## cubic lead(II) zirconate (Pm-3m, No. 221), mobile holes (h⁺)
r2SCAN with spin–orbit coupling results
absolute Seebeck coefficient S(T = 300 K) at doping level N = 1e+18 cm⁻³: 758 μV/K
absolute Seebeck coefficient S(T = 300 K) at doping level N = 1e+19 cm⁻³: 559 μV/K
absolute Seebeck coefficient S(T = 300 K) at doping level N = 1e+20 cm⁻³: 362 μV/K
absolute Seebeck coefficient S(T = 300 K) at doping level N = 1e+21 cm⁻³: 168 μV/K

## Li4P4O8N4H4·4H2O (P-1), holes
HSE06 with spin–orbit coupling results
remark: The holes are so heavy that they may hop rather than move in bands, which the calculation assumes
absolute Seebeck coefficient S(T = 300 K) at doping level N = 1e+18 cm⁻³: 748 μV/K
absolute Seebeck coefficient S(T = 300 K) at doping level N = 1e+19 cm⁻³: 549 μV/K
absolute Seebeck coefficient S(T = 300 K) at doping level N = 1e+20 cm⁻³: 350 μV/K
absolute Seebeck coefficient S(T = 300 K) at doping level N = 1e+21 cm⁻³: 139 μV/K

## Zn5Se4S (R3m), electrons
HSE06 with spin–orbit coupling results
absolute Seebeck coefficient S(T = 300 K) at doping level N = 1e+18 cm⁻³: -254 μV/K
absolute Seebeck coefficient S(T = 300 K) at doping level N = 1e+19 cm⁻³: -93 μV/K
absolute Seebeck coefficient S(T = 300 K) at doping level N = 1e+20 cm⁻³: -24 μV/K

## tetragonal AgBiF4 (silver bismuth fluoride) (P4/mmm, No. 123), mobile electrons
HSE06 with spin–orbit coupling results
absolute Seebeck coefficient S(T = 300 K) at doping level N = 1e+18 cm⁻³: -424 μV/K
absolute Seebeck coefficient S(T = 300 K) at doping level N = 1e+19 cm⁻³: -232 μV/K
absolute Seebeck coefficient S(T = 300 K) at doping level N = 1e+20 cm⁻³: -79 μV/K